Calculated properties

VMoO2 [Pc] was studied in r2SCAN+U, where its rms displacement along one axis at 0 K (V) equals 0.039 Å, its rms displacement along one axis at 0 K (Mo) equals 0.037 Å and its rms displacement along one axis at 0 K (O) equals 0.052 Å. Within DFT (r2SCAN), YCoB2 [Pnma] is found to have a rms displacement along one axis at 0 K (Y) of 0.034 Å, a rms displacement along one axis at 0 K (Co) of 0.039 Å and a rms displacement along one axis at 0 K (B) of 0.056 Å. Ba2GaAsO [P2_1/m] was studied in r2SCAN+rVV10, where its rms displacement along one axis at 0 K (Ba) equals 0.041 Å, its rms displacement along one axis at 0 K (Ga) equals 0.046 Å, its rms displacement along one axis at 0 K (As) equals 0.047 Å and its rms displacement along one axis at 0 K (O) equals 0.065 Å. Within r2SCAN+rVV10, CdAlBiTe [R3m] is found to have a rms displacement along one axis at 0 K (Cd) of 0.049 Å, a rms displacement along one axis at 0 K (Al) of 0.056 Å, a rms displacement along one axis at 0 K (Bi) of 0.038 Å and a rms displacement along one axis at 0 K (Te) of 0.042 Å. Within DFT (r2SCAN), Sr4RhNbO8 [Cmmm] is found to have a rms displacement along one axis at 0 K (Sr) of 0.041 Å, a rms displacement along one axis at 0 K (Rh) of 0.028 Å, a rms displacement along one axis at 0 K (Nb) of 0.030 Å and a rms displacement along one axis at 0 K (O) of 0.060 Å. Within DFT (r2SCAN), SrPdAs [P63/mmc] is found to have a rms displacement along one axis at 0 K (Sr) of 0.045 Å, a rms displacement along one axis at 0 K (Pd) of 0.042 Å and a rms displacement along one axis at 0 K (As) of 0.045 Å. AgAsSeO6 [P312] was studied in DFT (r2SCAN), where its rms displacement along one axis at 0 K (Ag) equals 0.047 Å, its rms displacement along one axis at 0 K (As) equals 0.035 Å, its rms displacement along one axis at 0 K (Se) equals 0.034 Å and its rms displacement along one axis at 0 K (O) equals 0.054 Å. Pd7Ga3 [C2/m] was studied in DFT (r2SCAN), where its rms displacement along one axis at 0 K (Pd) equals 0.038 Å and its rms displacement along one axis at 0 K (Ga) equals 0.044 Å. Within r2SCAN+U, spinel MgCo2O4 is found to have a rms displacement along one axis at 0 K (Mg) of 0.047 Å, a rms displacement along one axis at 0 K (Co) of 0.032 Å and a rms displacement along one axis at 0 K (O) of 0.048 Å. AgCuAl2Te4 [I-42m] was studied in r2SCAN+rVV10, where its rms displacement along one axis at 0 K (Ag) equals 0.051 Å, its rms displacement along one axis at 0 K (Cu) equals 0.053 Å, its rms displacement along one axis at 0 K (Al) equals 0.055 Å and its rms displacement along one axis at 0 K (Te) equals 0.040 Å. BaAl2Se4 [Cccm] was studied in r2SCAN+rVV10, where its rms displacement along one axis at 0 K (Ba) equals 0.043 Å, its rms displacement along one axis at 0 K (Al) equals 0.053 Å and its rms displacement along one axis at 0 K (Se) equals 0.045 Å. Within r2SCAN+U, CaCrTi(PO4)3 [R3c] is found to have a rms displacement along one axis at 0 K (Ca) of 0.053 Å, a rms displacement along one axis at 0 K (Cr) of 0.037 Å, a rms displacement along one axis at 0 K (Ti) of 0.038 Å, a rms displacement along one axis at 0 K (P) of 0.038 Å and a rms displacement along one axis at 0 K (O) of 0.061 Å. Within DFT (r2SCAN), Cs2Li3GaO4 [Ibam] is found to have a rms displacement along one axis at 0 K (Cs) of 0.047 Å, a rms displacement along one axis at 0 K (Li) of 0.081 Å, a rms displacement along one axis at 0 K (Ga) of 0.039 Å and a rms displacement along one axis at 0 K (O) of 0.062 Å. PdSiF6 [R-3] was studied in DFT (r2SCAN), where its rms displacement along one axis at 0 K (Pd) equals 0.037 Å, its rms displacement along one axis at 0 K (Si) equals 0.042 Å and its rms displacement along one axis at 0 K (F) equals 0.060 Å. SrLaAlO4 [I4mm] was studied in DFT (r2SCAN), where its rms displacement along one axis at 0 K (Sr) equals 0.036 Å, its rms displacement along one axis at 0 K (La) equals 0.031 Å, its rms displacement along one axis at 0 K (Al) equals 0.043 Å and its rms displacement along one axis at 0 K (O) equals 0.056 Å. Within r2SCAN+U, Mg2CoF6 [R3] is found to have a rms displacement along one axis at 0 K (Mg) of 0.051 Å, a rms displacement along one axis at 0 K (Co) of 0.042 Å and a rms displacement along one axis at 0 K (F) of 0.061 Å.